DFT results

1. single Mo atom adsorbed on clean TiN(100): r2SCAN+rVV10 (remark: this method missed its lab check on barriers; the program warned about an electronic state; functionals disagree on its spin) surface migration energy by the hopping mechanism, easiest direction 0.405 eV
2. Ru2Al3 (space group I4/mmm): r2SCAN + spin-orbit coupling (remark: not checked against measurements) Sharvin conductance per unit area through the (001) plane 0.271 ×10¹⁵ S/m², Sharvin conductance per unit area through the (100) plane 0.485 ×10¹⁵ S/m², Sharvin conductance per unit area through the (110) plane 0.507 ×10¹⁵ S/m², Sharvin conductance per unit area through the (101) plane 0.478 ×10¹⁵ S/m², Sharvin conductance per unit area through the (111) plane 0.503 ×10¹⁵ S/m², orientation-averaged ballistic conductance per unit area 0.435 ×10¹⁵ S/m²
3. W (110), bare, reaction [CH2O]* + Hf(MeCp)2Me(OMe) → Me* + [CH2O]Hf(MeCp)2(OMe)* (Hf(MeCp)2Me(OMe) = methoxo(methyl)bis(methylcyclopentadienyl)hafnium) at a full inhibitor layer of trimethoxy(propyl)silane (bound by Si(nPr)(OMe)3 → SiC5H13O2* + CH2O* + ½ H2; 2.0 per nm²), 1.48 nm² periodic slab model: rev-vdW-DF2//r2SCAN+rVV10 (remark: not checked against measurements) final-state energy with products adsorbed, relative to reactants at infinite separation 0.13 eV
4. Mo (110), bare, tetrakis(dimethylamido)molybdenum adsorbed on a full inhibitor layer of acetic acid (bound by AcOH → C2H3O* + O* + ½ H2; 3.9 per nm²), 1.54 nm² periodic slab model: rev-vdW-DF2//r2SCAN+rVV10 (remark: not checked against measurements; the adsorbed precursor is ionized, so this holds only at about one per cell) non-dissociative adsorption energy (negative if bound) -1.07 eV
5. amorphous SiO2 with 4.1 OH per nm², reaction O-H* + Ru(EtCp)2 → O-Ru(EtCp)* + EtCpH (Ru(EtCp)2 = bis(ethylcyclopentadienyl)ruthenium) at a full inhibitor layer of trimethoxy(phenyl)silane (bound by SiPh(OMe)3 + H* → SiC8H11O2* + CH4O; 2.1 per nm²), less one molecule per cell,, 1.45 nm² cell: r2SCAN+rVV10 (remark: one patch of a glass that a learned potential made; the reference layer relaxed to a lower form; the slab has a lower form) Bader partial charge on the reacting O atom in the transition-state structure -1.57 e, Bader partial charge on the reacting H atom in the transition-state structure 0.22 e, Bader partial charge on the reacting Ru atom in the transition-state structure 0.80 e, Bader partial charge on the reacting C atom in the transition-state structure -0.10 e
6. cyclo[C(C(CH3)2)CHCHC(CH3)CHCH]* → cyclo[C(C(CH2)(CH3))CHCHC(CH3)CHCH]* + H* on Ru(10-11): harmonic transition-state theory on optB88-vdW//rev-vdW-DF2 (remark: the same calculation in rev-vdW-DF2 missed its lab check on barriers) log10 k_fwd (s⁻¹) at 200 °C 10.2, log10 k_fwd (s⁻¹) at 300 °C 10.6, log10 k_fwd (s⁻¹) at 400 °C 11.0, log10(k_rev/s⁻¹) at 300 °C, per site at unit coverages 5.4
7. H-covered amorphous InGaZnO4 (5.2 H/nm², initially bare), in-plane supercell area: 1.16 nm2: r2SCAN+rVV10 (remark: a rebuilt layer, which a real surface needn't reach; from a provisional projection; one patch of a glass that a learned potential made) pre-modification mean ICOHP of the back bonds to O that survive, at surface Ga that becomes bonded to 1 added H -5.82 eV, final-state average ICOHP of the unbroken back bonds to O of surface Ga atoms having 1 added H neighbors -5.45 eV
8. amorphous multicomponent oxide with In, Ga and Zn cations in a mole ratio of 2:3:1, In atom (with a share of the trapped electrons; neighbours O at 2.13, 2.21, 2.22 and 2.42 Å; nearest metal Ga at 2.69 Å; 2.03 Å from the defect) at an O vacancy (charge 0; the missing O was bonded to 1 In, 1 Ga and 1 Zn; nearest metals Ga at 1.4 Å, Zn at 2.0 Å, In at 2.0 Å, In at 3.3 Å and Zn at 3.4 Å): LAK ΔSCF on r2SCAN geometries (remark: not checked against measurements; a learned potential made the glass) indium 3d core-level binding energy minus its mean value in the film without defects -0.30 eV
9. gaseous Co(O)H⁺, quartet, rearranged, cation of: hydridooxocobalt: ωB97X-D3(BJ) r(Co-O) 1.712 Å, r(Co-H) 2.433 Å, hydrogen–cobalt–oxygen angle 18 deg
10. freestanding (110)-oriented monoclinic HfO2 (P21/c) thin film with a thickness of 8 cation layers, 1 NH3 adsorbed on each surface per 38 Å² cell: r2SCAN+rVV10 (remark: not checked against measurements; sensitive to the arrangement of H; the k-mesh can miss a band edge) energy from the valence band maximum to the vacuum level (average of both surfaces) 4.79 eV
11. a-GaZnO (Ga:Zn = 1:2), Ga atom (with a share of the trapped electrons; neighbours O at 1.86, 1.89 and 1.97 Å; nearest metal Zn at 2.35 Å; 3.22 Å from the defect) at an O vacancy holding one H (charge -1; as H on metal; the missing O was bonded to 2 Ga and 1 Zn; nearest metals Zn at 1.6 Å, Ga at 1.8 Å, Zn at 3.0 Å, Ga at 3.2 Å and Zn at 3.3 Å): r2SCAN ΔSCF (remark: not checked against measurements; a learned potential made the glass; metals trap two of the electrons, and in HSE06 such forms are almost never as stable as charge +1; without the cell's charged background, about 0.2 eV higher per unit of positive charge) gallium 2p core-level binding energy minus its mean value in the film without defects -0.51 eV
12. Si vacancy near the heterointerface of Si0.75Ge0.25 coherently grown on Si(001), Si side of interface 1, 3.4 Å in, site bound to 4 Si: TASK (remark: one site in one model; the same calculation in HSE06 missed its lab check) ε(-1/-2) − E_VBM, Si0.75Ge0.25 0.42 eV
13. splitting of adsorbed SiC into C and Si adatoms on Al/Ni-terminated NiAl(110): r2SCAN+rVV10//rev-vdW-DF2 (remark: not checked against measurements) reaction energy E_rxn, non-interacting separate adsorbates -0.15 eV
14. oxygen vacancy (V_O) close to the interface between amorphous HfO2 and amorphous In3GaZn2O8, 4.4 Å deep in the a-HfO2 layer measured from interface 1, bonded to 3 Hf: TASK (remark: one site in one model; one charge is only metastable; the defect moves or rebonds away from this site; not converged with the cell's size; a lower structure may be missing; the same calculation in HSE06 missed its lab check) Et − Ev (+2/+1), a-In3GaZn2O8 4.89 eV, Et − Ev (+2/0), a-In3GaZn2O8 3.69 eV
15. beta-Si3N4, Si-site Cr (CrSi), net spin moment: 2 μB for charge 0, 3 μB for charge -1: HISS (remark: such values missed their lab check) structural relaxation energy of the q = 0 state from the atomic positions of the q = -1 state 0.96 eV, Huang–Rhys factor for lattice relaxation after the charge-state change -1 → 0, evaluated in charge state 0 13, effective phonon frequency ħΩ for charge state 0 in the 0/-1 configuration coordinate diagram 67 meV, structural relaxation energy of the q = -1 state from the atomic positions of the q = 0 state 0.98 eV, Huang–Rhys factor for lattice relaxation after the charge-state change 0 → -1, evaluated in charge state -1 13, effective phonon frequency ħΩ for charge state -1 in the 0/-1 configuration coordinate diagram 65 meV
16. hydroxylated α-Al2O3(0001), with 15.3 bridging OH per nm², Cl atom (bonded to Al; accepting 2 H bonds from O) of intact adsorbed AlMe2Cl, coverage 0.73 per nm²: PBEsol ΔSCF on r2SCAN+rVV10 geometries (remark: its lab check passed, but had no case like this) Cl 2p3/2 core-level binding energy (CLBE, from the surface's pre-adsorption vacuum level, aligned to one measured peak) 202.80 eV